Simulation summary

## CsCu₃Se₂ (P3̄m1, #164)
r²SCAN results
total magnetic moment per atom: 0.00 μ_B/atom

## Rb2HgS2 (I4/mmm)
r²SCAN results
total magnetic moment per atom: 0.00 μ_B/atom